DFT results

OsNiLa [Imma] by r2SCAN -> electronic density of states N(EF) with SO coupling 0.68 per eV per atom, cohesive energy per atom with spin-orbit coupling (SOC) 5.60 eV/atom
Sr3Au2In9 [Immm] by r2SCAN -> electronic density of states N(EF) with SO coupling 0.32 per eV per atom
Ga2Bi5O12 [C2/m] by r2SCAN -> electronic density of states N(EF) with SO coupling 0.34 per eV per atom
Y2W2C3 [C2/m] by r2SCAN -> electronic density of states N(EF) with SO coupling 0.20 per eV per atom, cohesive energy per atom with spin-orbit coupling (SOC) 7.02 eV/atom
Cr4Hf4Si7 [I4/mmm] by r2SCAN -> electronic density of states N(EF) with SO coupling 0.48 per eV per atom, cohesive energy per atom with spin-orbit coupling (SOC) 5.26 eV/atom
HfTi2Ni [P4/mmm] by r2SCAN -> electronic density of states N(EF) with SO coupling 0.97 per eV per atom, cohesive energy per atom with spin-orbit coupling (SOC) 5.12 eV/atom
Zn2NiPoO6 [C2/c] by r2SCAN+U -> electronic density of states N(EF) with SO coupling 0.03 per eV per atom
La3GeTe2 [C2/c] by r2SCAN+rVV10 -> electronic density of states N(EF) with SO coupling 0.36 per eV per atom
MnTa2B2 [Immm] by r2SCAN -> electronic density of states N(EF) with SO coupling 0.44 per eV per atom, cohesive energy per atom with spin-orbit coupling (SOC) 6.80 eV/atom
Au13Si2 [P-1] by r2SCAN -> electronic density of states N(EF) with SO coupling 0.34 per eV per atom
In4PtIrSr2 [Amm2] by r2SCAN -> electronic density of states N(EF) with SO coupling 0.42 per eV per atom
ZrHf4Sc3N8 [R-3m] by r2SCAN -> electronic density of states N(EF) with SO coupling 0.24 per eV per atom, cohesive energy per atom with spin-orbit coupling (SOC) 7.06 eV/atom